Calculated properties

According to r2SCAN meta-GGA, Ca2Au5Al2 [P4/mmm, no. 123] has a ρλ figure of merit along the worst transport axis of 20.0 ×10⁻¹⁶ Ω m².
According to r2SCAN meta-GGA, Pt4Ag [Immm, no. 71] has a ρλ figure of merit along the worst transport axis of 16.8 ×10⁻¹⁶ Ω m² and a transport spin polarization Pt of 11 %.
According to r2SCAN meta-GGA, Zr4GaGe7 [I-4m2, no. 119] has a ρλ figure of merit along the worst transport axis of 72.0 ×10⁻¹⁶ Ω m².
At the r2SCAN meta-GGA level, Ni6Si2B [P-62m, no. 189] shows a ρλ figure of merit along the worst transport axis of 15.7 ×10⁻¹⁶ Ω m².
According to r2SCAN+U, CeAm2O4 [Pbam, no. 55] has a ρλ figure of merit along the worst transport axis of 77.6 ×10⁻¹⁶ Ω m² and a transport spin polarization Pt of 100 %.
At the r2SCAN meta-GGA level, HoNi4As2 [P42/mnm, no. 136] shows a ρλ figure of merit along the worst transport axis of 23.5 ×10⁻¹⁶ Ω m².
At the r2SCAN meta-GGA level, TaPd5Pt2 [Pbam] shows a ρλ figure of merit along the worst transport axis of 20.3 ×10⁻¹⁶ Ω m².
At the r2SCAN meta-GGA level, Ca3RhAg [Fmmm, no. 69] shows a ρλ figure of merit along the worst transport axis of 25.4 ×10⁻¹⁶ Ω m².